alpha-quartz silica (space group P3_221, no. 154), Ge_{Si}, spin-1/2 center with charge -1 and roughly C1 symmetry by PBEsol on HSE06 geometries (remark: a lower, rearranged state exists) -> integrated spin density summed over all Ge sites 0.41 electrons, integrated spin density summed over all O sites 0.55 electrons, integrated spin density summed over all Si sites 0.03 electrons
zinc-blende Si0.5Ge0.5, (P_{Ge} + v_{Si}) complex, ordered alloy, charge state -1, S = 1, approximate C3v symmetry by r2SCAN on HSE06 geometries (remark: the ground state is unsure) -> integrated spin density summed over all Ge sites 1.29 electrons, integrated spin density summed over all P sites 0.01 electrons, integrated spin density summed over all Si sites 0.70 electrons
c-silicon, (Ge_{Si} + N_{i}) complex, Q = 0, S = 1/2, point group ~Cs by HSE -> integrated spin density summed over all Ge sites 0.00 electrons, integrated spin density summed over all N sites 0.02 electrons, integrated spin density summed over all Si sites 0.98 electrons
β-Si3N4 (space group P63/m), Ge on N's site, charge -2, spin 1/2, on the N site with 3 Si at a mean 1.74 Å, about Cs symmetry by PBEsol on HSE06 geometries (remark: this charge is never the stable one) -> integrated spin density summed over all Ge sites 0.01 electrons, integrated spin density summed over all N sites 0.38 electrons, integrated spin density summed over all Si sites 0.62 electrons